Simulation summary

Q: What does PBEsol give for the band of the bend of GeH bonded to three Ge (18 modes per cell) on Ge(111) with each topmost Ge atom capped by a single H (1.2 nm² cell)?
A: The harmonic freq. (intensity-weighted avg.) is 540 cm⁻¹.

Task: estimate the rev-vdW-DF2 result for CH$_3$CH$_2$CH$_2$CH on Ru(10$\bar{1}$5).
Answer: d(C_ads–Ru_surf), shortest 2.01 Å, d(H_ads–Ru_surf), shortest 1.89 Å, d$_{max}$(C-C) within the adsorbate 1.53 Å and length of the C–H bond in the adsorbed state 1.20 Å

Q: What does one-shot HSE06 on r2SCAN+rVV10 orbitals and geometries give for a slab model of the monoclinic ZrO$_2$ (011) surface (P21/c, free-standing, 8 cation layers) (with 1 H2O taken up on each face per 38 Å² cell) (remark: not checked against measurements; sensitive to the arrangement of H; the k-mesh can miss a band edge)?
A: The ionization energy averaged over both surfaces is 6.92 eV, the E$_{ea}$ averaged over the two sides is 1.46 eV and the computed band gap (counting any surface states) is 5.46 eV.

Q: What does HSE06 (partly with r2SCAN force constants) + T-matrix and Boltzmann transport give for a gold atom occupying an aluminum lattice site in aluminum nitride (AlN) (charge +1, 3 unpaired electrons, no free-carrier scattering, 1e20 defects/cm³, averaged over directions) (remark: the same calculation in r2SCAN missed its lab check on dopants that give free carriers; leaves out scattering by the defect's spin or reorientation; from a small supercell, whose images affect the defect strongly)?
A: The phonon thermal conductivity at 300 K with the defect's mass mismatch but unchanged force constants is 119 W/mK.

Task: estimate the B3LYP-D4/C-PCM with no outer waters result for aqueous [In(C7H6N2)(H2O)5]³⁺ (octahedral, singlet, ligand bound by 1 ring N, protonated at ring N; ligand, in any protonation state: benzimidazole).
Answer: O–H bond length of the H with the most positive partial charge 0.974 Å, zero-point vibrational energy 644.8 kJ mol⁻¹ and In coordination number 6

Q: What does HSE06//r2SCAN+rVV10 give for the reaction 1/2 F2(g) → F(surface) on initially clean diamond(100)-(2×1) with symmetric dimers after adsorption of 11.9 F atoms per nm² (1.01 nm² cell) (remark: r2SCAN+rVV10 missed its lab check on metals; r2SCAN+rVV10's magnetism here may be an artefact)?
A: The mean ΔE$_{rxn}$ from zero up to this coverage is -3.79 eV and the mean ΔE$_{rxn}$ from 7.9 nm⁻² up to this coverage is -3.54 eV.

Q: What does PBEsol ΔSCF on r2SCAN geometries give for an O atom (bonded to 3 Al at 1.74 to 1.84 Å; 4.3 Å into the amorphous Al2O3 from the electrode's outer plane) in a stack of TaN(001)/a-Al$_2$O$_3$/TaN(001) MIM structure with 4.8 added oxygen atoms per nm² (remark: atoms' shifts narrowly missed their lab check; one small model of the interface; the stack has a lower, rebuilt form; the oxide's binding energies are probably too high)?
A: The O 1s binding energy relative to the Fermi level, calibrated to one measured line is 531.50 eV.

Q: What does r2SCAN on HSE06 geometries give for a silicon atom occupying a hafnium lattice site adjacent to a vacancy on the oxygen sublattice in monoclinic hafnia (charge +1, spin 1/2, on the O site with 3 Hf at a mean 2.08 Å, about C1 symmetry, nucleus: Hf with 6 O at 2.02 to 2.24 Å, with the most spin) (remark: hardly checked against measurements for such a metal; this charge is never the stable one; the orbital term is left out, and may be large; the isotropic part lacks core polarization)?
A: The A$_{iso}$(¹⁷⁷Hf) is 254 MHz and the dipolar ¹⁷⁷Hf hyperfine coupling constant T (A∥ = a$_{iso}$ + 2T) is 14.4 MHz.

Task: estimate the rev-vdW-DF2 result for an ordered monolayer of the phosphonic acid C12H27O3P (R-PO(OH)2 → RPO3H* + ½ H2, R = dodecyl) on bare (111)-oriented gold surface (3.43 molecules per nm², 1 per cell) (remark: not checked against measurements; without the herringbone reconstruction).
Answer: monolayer formation energy per molecule from the uncoated substrate and the vapor (negative values favorable) -1.33 eV, energy change per unit area on reaction of the gas with the uncoated surface (negative if energy is released) -4.6 eV/nm² and bare-substrate work function 5.46 eV

Task: estimate the harmonic transition-state theory on r2SCAN+rVV10//rev-vdW-DF2 result for the reaction CH3NH2* → CH3* + NH2* on Al/Sc-terminated Al3Sc(111) (remark: the same calculation in rev-vdW-DF2 missed its lab check on barriers).
Answer: log10(k$_f$/s⁻¹) at 200 °C -5.9, log10(k$_f$/s⁻¹) at 300 °C -2.5, log10(k$_f$/s⁻¹) at 400 °C -0.1, lg(k$_{rev}$/s⁻¹) at 300 °C, site-normalised, unit coverages -9.5 and log10 of the reactive sticking coefficient at 300 °C -8.5

Task: estimate the r2SCAN ΔSCF on HSE06 geometries result for an O atom (bonded to 2 Al at 1.77 to 1.79 Å and 2 In at 2.23 to 2.46 Å; 4.4 Å from the defect's centre; at the interface) at an O vacancy (charge +2; 1.2 Å into the amorphous Al2O3 from the interface) in a stack of bixbyite-In$_2$O$_3$(001)/a-Al$_2$O$_3$ heterostructure (remark: atoms' shifts narrowly missed their lab check; one small model of the interface; not converged with the cell's size).
Answer: O 1s CLS vs. the same atom with the defect absent 1.75 eV

Q: What does r2SCAN on PBEsol geometries give for B interstitial at the 1/2⟨111⟩ 71° mixed dislocation in tungsten (W) (space group #229) (Burgers vector 1/2⟨111⟩, line along ⟨111⟩, glide plane (110), one defect per 8.2 Å of line) (remark: this method missed its lab check)?
A: The binding energy to the dislocation (positive = attractive) is 2.89 eV.

Q: What does a collision-limit estimate on ωB97M-V//PBE0-D3(BJ) give for the gas-phase reaction WCl5(NMe3) → WCl5 + NMe3 (remark: not checked against measurements; spin-orbit coupling is treated only roughly)?
A: The log10 k$_∞$ (s⁻¹), upper bound, 200 °C is 7.5, the log10 k$_∞$ (s⁻¹), upper bound, 300 °C is 9.4 and the log10 k$_∞$ (s⁻¹), upper bound, 400 °C is 10.7.

Task: estimate the r2SCAN+rVV10 result for the reaction Si-CH3 + NH3 → Si-NH2 + CH4 of one molecule with one Si-CH3 bond in organosilica glass (SiCOH) with Si:CH3 = 3:1 (model composition Si$_{30}$C$_{10}$O$_{55}$H$_{30}$) (at one 1.83 Å bond picked as typical, with the attacked Si bonded to 3 O and 1 C, and the leaving C to 3 H and 1 Si at angles of 109°, 111° and 112° to the bond, at the transition state) (remark: the glass is a bond-switching model).
Answer: imag. freq. (rest of host fixed) 1340 cm⁻¹, Si(attacked)–C(leaving) distance 2.33 Å, Si–N_mol distance at the attacked Si 1.85 Å, distance of the transferred hydrogen atom from the molecule's nitrogen atom 1.23 Å and d(C_leaving–H_transferred) 1.46 Å

Q: What does PBEsol (partly with r2SCAN force constants) + T-matrix and Boltzmann transport give for interstitial Fe in 4H-SiC (space group P63mc) (4H polytype, neutral, 2 unpaired electrons, averaged over directions) (remark: the same calculation in r2SCAN missed its lab check; leaves out scattering by the defect's spin or reorientation; from a small supercell, whose images affect the defect strongly; rough, as its distortion may be an artifact of one k-point)?
A: The lattice thermal conductivity at 300 K for a defect concentration of 1 × 10¹⁷ cm⁻³ is 423 W/mK, the lattice thermal conductivity (LTC) with 1 × 10^18 defects/cm^3 at T = 300 K is 406 W/mK, the phononic thermal conductivity at 300 K with 1 × 10¹⁹ defects per cubic centimetre is 310 W/mK and the κ$_{ph}$ (T = 300 K, N$_{def}$ = 1 × 10²⁰ cm⁻³) is 151 W/mK.

Q: What does ωB97M-V//PBE0-D3(BJ) in PySCF give for the gas-phase reaction Zn(vinyl)Cl → ZnCl + vinyl (remark: not checked against measurements)?
A: The bond-breaking enthalpy at 298 K is 336.1 kJ mol⁻¹.